r2SCAN on PBEsol geometries gives randomly placed Br atoms on W sites in W (Im-3m) (3.0 per 100 lattice sites) an estimated relative weight of W states in the Fermi-level PDOS of 99 % and an estimated relative weight of Br states in the Fermi-level PDOS of 1 %. r2SCAN on PBEsol geometries gives tantalum atoms randomly occupying aluminum lattice sites in aluminum (Al) (Fm-3m, no. 225) (12.0 per 100 lattice sites) an estimated relative weight of Al states in the Fermi-level PDOS of 39 % and an estimated relative weight of Ta states in the Fermi-level PDOS of 61 %. r2SCAN on PBEsol geometries gives niobium atoms randomly occupying molybdenum lattice sites in molybdenum (Mo) (Im-3m, no. 229) (12.0 per 100 lattice sites) an estimated relative weight of Mo states in the Fermi-level PDOS of 90 % and an estimated relative weight of Nb states in the Fermi-level PDOS of 10 %. r2SCAN on PBEsol geometries gives sulfur atoms randomly occupying silicon lattice sites in titanium disilicide (TiSi2) (Fddd, no. 70) (6.2 per 100 lattice sites, or 9% of the Si sites) an estimated relative weight of Ti states in the Fermi-level PDOS of 80 %, an estimated relative weight of Si states in the Fermi-level PDOS of 17 % and an estimated relative weight of S states in the Fermi-level PDOS of 3 %.